When terbium on top of InAlP2(001) is calculated with r2SCAN, the specific interfacial energy is -3.13 J/m2.
When titanium diantimonide (110) (I4/mcm) with a PaAs(100) (Fm-3m) overlayer is calculated with r2SCAN+rVV10, the work of separation W_sep is 1.42 J/m2, the shortest distance across the interface is 2.85 Å and the work function difference (PaAs minus TiSb2) is -1.48 eV.
We ran r2SCAN+rVV10 with HSE06 band edges on ZrIr3(111) (Pm-3m) on bismuth niobate (010) (Pnna) (remark: this method failed a lab check: a barrier's change between two metals on one substrate) and found that its n-type Schottky barrier is 1.67 eV and its p-type Schottky barrier is 2.47 eV.
When vanadium nitride (100) (Fm-3m) on MgSe2(100) (Pa-3) is calculated with r2SCAN+rVV10 with HSE06 band edges (remark: this method failed a lab check: a barrier's change between two metals on one substrate), the n-type Schottky barrier is 0.76 eV and the p-type Schottky barrier is 1.90 eV.
When an Al0.875Ga0.125As0.3125P0.6875/gallium phosphide heterostructure, coherently strained to (001)-oriented GaP is calculated with HSE06 + SOC, the conduction-band offset (GaP minus Al0.875Ga0.125As0.3125P0.6875) is 0.517 eV, the valence-band offset (Al0.875Ga0.125As0.3125P0.6875 minus GaP) is -0.243 eV, the calculated band gap Eg of Al0.875Ga0.125As0.3125P0.6875 is 1.944 eV and the calculated band gap Eg of GaP is 2.218 eV.
We ran r2SCAN on substitutional Mg on Ge or Si sites at the Si/Si0.75Ge0.25(001) heterointerface (1.66×10¹⁴ cm⁻²) (remark: the alloy is an ordered stand-in) and found that its relative energy (Si site in bulk-like Si0.75Ge0.25 vs. main interface site) is 0.06 eV, its relative energy (Ge site in bulk-like Si0.75Ge0.25 vs. main interface site) is 0.07 eV, its relative energy (Si-site substitution in the 6th Si0.75Ge0.25 atomic layer vs. main interfacial site) is -0.03 eV, its energy on the Si site in the third Si0.75Ge0.25 atomic layer relative to the main interface site is 0.00 eV, its energy on the Ge site in the third Si0.75Ge0.25 atomic layer relative to the main interface site is 0.07 eV and its ΔE (substituting for Si in Si0.75Ge0.25 atomic layer 2, relative to the main interface site) is 0.03 eV.
When iridium(111) (Fm-3m) with a PrHg(111) (Pm-3m) overlayer is calculated with r2SCAN+rVV10, the work of separation W_sep is 3.27 J/m2, the shortest distance across the interface is 2.57 Å and the work function difference (PrHg minus Ir) is -2.99 eV.
When MgMoN2(0001) (P63/mmc) with an aluminum(111) (Fm-3m) overlayer is calculated with r2SCAN+rVV10 (remark: this method failed a lab check: work of separation), the work of separation W_sep is 1.43 J/m2.
When a vertical PtSSe/platinum diselenide heterostructure of monolayers is calculated with HSE06 with r2SCAN's spin-orbit shift, the calculated band gap Eg of PtSe2 is 1.741 eV and the calculated band gap Eg of PtSSe is 2.111 eV.
We ran r2SCAN with HSE06 band edges on a-HfO2 with a crystalline silver overlayer, with 7 interfacial O atoms per nm² (remark: a learned potential made the glass; doubtful) and found that its p-type Schottky barrier is 1.60 eV.
When Ni4B3 on top of AlGaAs2(110) is calculated with r2SCAN with HSE06 band edges (remark: this method failed its lab check), the n-type Schottky barrier is 0.80 eV and the p-type Schottky barrier is 0.94 eV.
We ran r2SCAN+rVV10 on F-43m CdTe(110) on Fdd2 Au2O3(110) and found that its shortest distance across the interface is 1.83 Å and its interface dipole (ID) is -0.99 eV.
When Fm-3m SrS(100) on P2/c MgWO4(010) is calculated with r2SCAN+rVV10, the work of separation W_sep is 0.46 J/m2, the shortest distance across the interface is 2.63 Å and the interface dipole (ID) is -0.15 eV.
When a film of RbO(001) (Immm) on InGaAs2(100) (P-4m2) [zincblende (110)] is calculated with r2SCAN+rVV10 with HSE06 band edges, the valence-band offset (RbO minus InGaAs2) is 0.09 eV and the conduction-band offset (RbO minus InGaAs2) is 3.03 eV.
We ran r2SCAN+rVV10 with HSE06 band edges on a film of Ba3In2O6(001) (I4/mmm) on lead titanate (210) (P4mm) and found that its valence-band offset (Ba3In2O6 minus PbTiO3) is -0.53 eV and its conduction-band offset (Ba3In2O6 minus PbTiO3) is -1.28 eV.
We ran r2SCAN on zirconium digermanide on top of CdZnTe2(110) and found that its specific interfacial energy is 0.52 J/m2.